DFT results

We ran PBEsol on HSE06 geometries on the complex formed by C substituting for O and Y substituting for Hf in HZO (Pc) (polar orthorhombic phase, Hf and Zr in alternate (001) planes, charge 0, spin 1/2, on the O site with 2 Hf and 2 Zr at a mean 2.19 Å, about C1 symmetry, nucleus: Y with 7 O at 2.16 to 3.02 Å and 1 C at 2.61 Å, part of the defect, 2.61 Å from the atom with the most spin) (remark: this charge is never the stable one; the isotropic part lacks core polarization) and found that its isotropic HFCC of ⁸⁹Y is -8.55 MHz and its anisotropic ⁸⁹Y hyperfine parameter b (A∥ = a + 2b) is -2.74 MHz. When the complex formed by Y substituting for Al and Y substituting for Al in alpha-alumina (R-3c) (charge +2, spin 1, about C1 symmetry, nucleus: Y with 8 O at 2.07 to 2.99 Å, part of the defect, 4.27 Å from the atom with the most spin) is calculated with HSE06 (remark: the isotropic part lacks core polarization), the isotropic HFCC of ⁸⁹Y is -10.4 MHz and the anisotropic ⁸⁹Y hyperfine parameter b (A∥ = a + 2b) is -1.99 MHz. When the complex formed by Y substituting for Al and a vacancy on the N sublattice in wurtzite aluminum nitride (P63mc) (charge 0, spin 1/2, about Cs symmetry, nucleus: Y with 4 N at 2.16 to 2.85 Å, part of the defect and with the most spin) is calculated with PBEsol on HSE06 geometries (remark: hardly checked against measurements for such a metal; the orbital term is left out, and may be large; the isotropic part lacks core polarization), the isotropic HFCC of ⁸⁹Y is -4.41 MHz and the anisotropic ⁸⁹Y hyperfine parameter b (A∥ = a + 2b) is -6.31 MHz. We ran DD-PBE0 on HSE06 geometries on the complex formed by Al substituting for Y and a vacancy on the O sublattice in C-type yttrium oxide (charge -1, spin 1/2, on the Y site with 6 O at a mean 2.28 Å, about C1 symmetry, nucleus: Y with 5 O at 2.24 to 2.36 Å, with the most spin) (remark: hardly checked against measurements for such a metal; the orbital term is left out, and may be large; the isotropic part lacks core polarization) and found that its isotropic HFCC of ⁸⁹Y is -17.8 MHz and its anisotropic ⁸⁹Y hyperfine parameter b (A∥ = a + 2b) is -4.11 MHz. When Ta on Hf's site next to Y on Hf's site in monoclinic HfO2 (P21/c) (charge -1, spin 1/2, about C1 symmetry, nucleus: Y with 7 O at 2.17 to 2.36 Å, part of the defect, 3.31 Å from the atom with the most spin) is calculated with r²SCAN on HSE06 geometries (remark: hardly checked against measurements for such a metal; the isotropic part lacks core polarization), the isotropic HFCC of ⁸⁹Y is -0.81 MHz and the anisotropic ⁸⁹Y hyperfine parameter b (A∥ = a + 2b) is -0.14 MHz. When the complex formed by La substituting for Zr and Y substituting for Zr in zircon-type ZrSiO4 (charge 0, spin 1, about C1 symmetry, nucleus: Y with 8 O at 2.20 to 2.62 Å, part of the defect, 6.04 Å from the atom with the most spin) is calculated with DD-PBE0 on HSE06 geometries (remark: the defect's images may have set the spin's place; the isotropic part lacks core polarization), the isotropic HFCC of ⁸⁹Y is 4.45 MHz and the anisotropic ⁸⁹Y hyperfine parameter b (A∥ = a + 2b) is -0.89 MHz. When Y substituting for Ge in rutile germanium dioxide (charge +1, spin 1, about C2v symmetry, nucleus: Y with 8 O at 2.04 to 2.85 Å, part of the defect, 2.32 Å from the atom with the most spin) is calculated with HSE06 (remark: the isotropic part lacks core polarization), the isotropic HFCC of ⁸⁹Y is 4.31 MHz and the anisotropic ⁸⁹Y hyperfine parameter b (A∥ = a + 2b) is -0.06 MHz.